First-principles data

luzonite-type InGa3N4 was studied in GFN1-xTB (tight binding), where its enthalpy of mixing ΔH_mix from the F-43m end members InN and GaN equals -50.89 meV atom⁻¹.
InGaN2 [P-4m2] was studied in AM05, where its enthalpy of mixing ΔH_mix from the F-43m end members InN and GaN equals 45.43 meV atom⁻¹.